I4/mmm HfH2(101) on Fm-3m Cu(111)
functional: r2SCAN+rVV10
work of separation per unit area: 2.66 J/m2
shortest interatomic distance across the interface: 1.94 Å
contact potential difference Φ(film) − Φ(substrate): -1.19 eV

F4̄3m CdTe (110)/Pnma Bi₂S₃ (100) interface
functional: r2SCAN+rVV10
work of separation per unit area: 0.215 J/m2
shortest interatomic distance across the interface: 2.71 Å
interfacial dipole energy: 0.0947 eV

Pm3̄m HfIr₃ (100)/Pmn2₁ Cu₂MgSiS₄ (010) interface
functional: r2SCAN+rVV10
remark: this method failed a lab check: work of separation
work of separation per unit area: 1.90 J/m2

Fm-3m CaF2(110) on Pna21 ZnSiN2(010)
functional: r2SCAN+rVV10
work of separation per unit area: 1.11 J/m2
shortest interatomic distance across the interface: 1.66 Å
interfacial dipole energy: -2.14 eV

R3̄m Sr₃V₂O₈ (011̄2)/Pnma GdGaO₃ (001) interface
functional: r2SCAN+rVV10
work of separation per unit area: 1.66 J/m2
shortest interatomic distance across the interface: 2.29 Å
interfacial dipole energy: -1.09 eV

I4/mmm In (001)/P6₂22 NbSi₂ (101̄0) interface
functional: r2SCAN+rVV10
work of separation per unit area: 1.99 J/m2
shortest interatomic distance across the interface: 2.90 Å
contact potential difference Φ(film) − Φ(substrate): 0.344 eV

Fm3̄m CaO (100)/R3̄c AlF₃ (101̄4) interface, lattice match 3
functional: r2SCAN+rVV10
work of separation per unit area: 0.665 J/m2
shortest interatomic distance across the interface: 1.80 Å
interfacial dipole energy: -3.14 eV

Fm3̄m Al (110)/Pa3̄ CoS₂ (100) interface, lattice match 2
functional: r2SCAN+rVV10
work of separation per unit area: 1.27 J/m2
shortest interatomic distance across the interface: 2.26 Å
contact potential difference Φ(film) − Φ(substrate): -0.498 eV

R-3m NaHF2(01-12) on Fm-3m MgS(100)
functional: r2SCAN+rVV10
work of separation per unit area: 0.481 J/m2
shortest interatomic distance across the interface: 2.01 Å
interfacial dipole energy: -1.83 eV

Fm3̄m Pt (100)/I4/m Ti₅Se₄ (110) interface
functional: r2SCAN+rVV10
work of separation per unit area: 2.64 J/m2
shortest interatomic distance across the interface: 2.48 Å
contact potential difference Φ(film) − Φ(substrate): 2.19 eV

Fm-3m Au(111) on P63/mmc Os(10-11)
functional: r2SCAN+rVV10
work of separation per unit area: 3.70 J/m2
shortest interatomic distance across the interface: 2.69 Å
contact potential difference Φ(film) − Φ(substrate): -0.230 eV

Fm3̄m Na₂S (110)/Pm3̄m SrTiO₃ (100) interface, lattice match 4
functional: r2SCAN+rVV10
work of separation per unit area: 1.14 J/m2
shortest interatomic distance across the interface: 2.31 Å
interfacial dipole energy: -0.434 eV

Pm3̄m ScPt₃ (100)/Fm3̄m CaS (100) interface, lattice match 2
functional: r2SCAN+rVV10
remark: this method failed a lab check: work of separation
work of separation per unit area: 1.35 J/m2

Cmc21 WP2(010) on Fm-3m TiN(100)
functional: r2SCAN+rVV10
work of separation per unit area: 1.07 J/m2
shortest interatomic distance across the interface: 2.61 Å
contact potential difference Φ(film) − Φ(substrate): 2.23 eV

Im3̄m Na (100)/Fd3̄m Fe₃O₄ (100) interface
functional: r2SCAN+rVV10
work of separation per unit area: 1.81 J/m2
shortest interatomic distance across the interface: 2.22 Å
contact potential difference Φ(film) − Φ(substrate): -2.19 eV

Fd-3m Ti2C(100) on C2/m Ni3Sn4(001)
functional: r2SCAN+rVV10
work of separation per unit area: 2.43 J/m2
shortest interatomic distance across the interface: 1.96 Å
contact potential difference Φ(film) − Φ(substrate): -0.556 eV

Pnma PtSi (101)/Pnma YScO₃ (100) interface
functional: r2SCAN+rVV10
remark: this method failed a lab check: work of separation
work of separation per unit area: 1.44 J/m2

Ir (001) deposited on NaF (110)
functional: r2SCAN+rVV10
remark: this method failed a lab check: a work of adhesion's change between two substrates
interface separation energy: 0.810 J/m2
interfacial work of adhesion (bounded above by 2γ of the metal): 0.813 J/m2
contact angle (CA): 140 degrees

Pm-3m NbO(100) on Cmcm YGe(001), fit 2
functional: r2SCAN+rVV10
work of separation per unit area: 2.60 J/m2
shortest interatomic distance across the interface: 2.43 Å
contact potential difference Φ(film) − Φ(substrate): 0.182 eV

Pnma TiSi (210)/P2₁/c TaON (100) interface
functional: r2SCAN+rVV10
remark: this method failed a lab check: work of separation
work of separation per unit area: 1.77 J/m2

Im-3m Ta(110) on Amm2 BaTiO3(010)
functional: r2SCAN+rVV10
remark: this method failed a lab check: work of separation
work of separation per unit area: 2.20 J/m2

P-42m AgIn5Se8(001) on Pnma SrSnO3(010)
functional: r2SCAN+rVV10
work of separation per unit area: 0.692 J/m2
shortest interatomic distance across the interface: 2.23 Å
interfacial dipole energy: -0.361 eV

Fm3̄m Ag (110)/Pna2₁ MgSiN₂ (010) interface
functional: r2SCAN+rVV10
remark: this method failed a lab check: work of separation
work of separation per unit area: 0.959 J/m2

R3̄m LaCuO₂ (011̄2)/Pca2₁ CoAsS (010) interface
functional: r2SCAN+rVV10
work of separation per unit area: 0.833 J/m2
shortest interatomic distance across the interface: 2.05 Å
interfacial dipole energy: -1.10 eV

Pb (001) deposited on MgF₂ (100)
functional: r2SCAN+rVV10
remark: this method failed a lab check: a work of adhesion's change between two substrates
interface separation energy: 0.220 J/m2
interfacial work of adhesion (bounded above by 2γ of the metal): 0.224 J/m2
contact angle (CA): 121 degrees

Pnma GdScO3(001) on Pm-3m BaSnO3(110)
functional: r2SCAN+rVV10
work of separation per unit area: 3.16 J/m2
shortest interatomic distance across the interface: 2.06 Å
interfacial dipole energy: -0.336 eV

R3̄m RbDyO₂ (0001)/Fd3̄m Si (110) interface, lattice match 4
functional: r2SCAN+rVV10
work of separation per unit area: 0.409 J/m2
shortest interatomic distance across the interface: 3.62 Å
interfacial dipole energy: -3.60 eV

I4₁/amd Sn (101)/P6/mmm TaB₂ (101̄1) interface
functional: r2SCAN+rVV10
work of separation per unit area: 1.62 J/m2
shortest interatomic distance across the interface: 2.40 Å
contact potential difference Φ(film) − Φ(substrate): -0.282 eV

P6₃/mmc BaAgSb (101̄0)/F4̄3m InAs (110) interface
functional: r2SCAN+rVV10
work of separation per unit area: 0.513 J/m2
shortest interatomic distance across the interface: 2.46 Å
interfacial dipole energy: -0.682 eV

Fm3̄m HfN (100)/R3̄m NaTlO₂ (101̄1) interface
functional: r2SCAN+rVV10
remark: this method failed a lab check: work of separation
work of separation per unit area: 3.36 J/m2

F4̄3m BN (110)/F4̄3m BP (110) interface
functional: r2SCAN+rVV10
work of separation per unit area: 1.22 J/m2
shortest interatomic distance across the interface: 1.56 Å
interfacial dipole energy: -0.237 eV

Fm3̄m Ir₂P (110)/R3̄c Ti₂O₃ (011̄2) interface
functional: r2SCAN+rVV10
work of separation per unit area: 2.13 J/m2
shortest interatomic distance across the interface: 2.15 Å
contact potential difference Φ(film) − Φ(substrate): 2.23 eV